Formula, Space group, System, Functional, Compression modulus [GPa]
ZrSnSi4C2Ge4, Pmm2, 1 + 1 superlattice, SevenNet-0 (machine-learned potential), 88
Mn2CuCoSnGe, P-6m2, 1 + 1 superlattice, PET-OMat-S (machine-learned potential), 106
La2PbSn5, Pmmm, -, PET-OMat-S (machine-learned potential), 52
TiNiCo2Si2, Pmc21, 1 + 1 superlattice, PET-OMat-S (machine-learned potential), 183
ordered TiTa0.5Nb0.5Mo2, P2/m, 1 + 1 superlattice, MACE-MPA-0 (machine-learned potential), 213
Ni2PtSi, Pmm2, -, PET-OMat-S (machine-learned potential), 210
In3Ga3P5As, Cm, 1 + 1 superlattice, MACE-MPA-0+D3(BJ) (machine-learned potential), 74
ordered Al0.5Ga0.5P, P-4m2, 1 + 1 superlattice, MACE-MPA-0+D3(BJ) (machine-learned potential), 93
NbWS2Se2, Pm, 1 + 1 superlattice, GFN1-xTB (tight binding), 65
ordered W0.5Mo0.5SeS, P-6m2, 4 + 4 superlattice, GFN1-xTB (tight binding), 55
ordered Hf0.5Zr0.5SSe, P3m1, 1 + 1 superlattice, PET-MAD-S 1.6+D3(BJ) (machine-learned potential), 34
ordered Hf0.5Zr0.5NbN2, Pmm2, 1 + 1 superlattice, PET-OMat-S (machine-learned potential), 280
ordered Cd0.25Mg0.75Se0.5S0.5, Pm, 2 + 2 superlattice, PET-MAD-S 1.6+D3(BJ) (machine-learned potential), 55
Li2HfV, Pmmm, -, PET-OMAD-S (machine-learned potential), 58
CdHgZn2S2Se2, P3m1, 1 + 1 superlattice, PET-OMAD-S (machine-learned potential), 60
NaAgO, Pmmm, 1 + 1 superlattice, MACE-MPA-0+D3(BJ) (machine-learned potential), 48
ordered Mg0.5Cd0.5O, P-4m2, -, MACE-MPA-0 (machine-learned potential), 96
ordered Ge0.5Sn0.25Si0.25O2, P1, 1 + 1 superlattice, MACE-MPA-0+D3(BJ) (machine-learned potential), 17
CsSc2CAs, P4mm, -, PET-OMAD-S (machine-learned potential), 33
HfZrCN, P3m1, 1 + 1 superlattice, MACE-MPA-0 (machine-learned potential), 241
MoTeSe, R3m, -, PBE+D3(BJ), 54
FeRuCo2Ni2, Pc, 2 + 2 superlattice, MACE-MPA-0 (machine-learned potential), 188
Mg3In3Ge2, Pm, -, PET-MAD-S 1.6 (machine-learned potential), 43
ScNbO4, Cmmm, -, SevenNet-0 (machine-learned potential), 178
Nb2TiCN2, Pm, -, PET-OMAD-S (machine-learned potential), 248
Zr2NiPtGe2, P-4m2, 1 + 1 superlattice, DFT (PBEsol), 154
Sc2TaVAl2As2, Pm, 1 + 1 superlattice, PET-MAD-S 1.6 (machine-learned potential), 117
Co2Ni2Si3Ge, Pm, -, MACE-MPA-0 (machine-learned potential), 173
IrNiPtCu3, P3m1, 1 + 1 superlattice, SevenNet-0 (machine-learned potential), 182
Ir2Cu3Ni3, P2/c, 2 + 2 superlattice, PET-OMat-S (machine-learned potential), 203
ordered Ga0.75Al0.25P0.5Sb0.25As0.25, Pm, 2 + 2 superlattice, PET-OMat-S (machine-learned potential), 62
Pb2HfTiN4, Pmc21, 2 + 2 superlattice, PET-OMat-S (machine-learned potential), 76